DFT results

Crystal; Symmetry; System; Theory; Density of states within about 0.2 eV of the Fermi level [states/eV per atom]
Zr₄CoPd; P4/mcc, #124; (1 0 1) facet, 8.3 Å film; optPBE-vdW; 1.183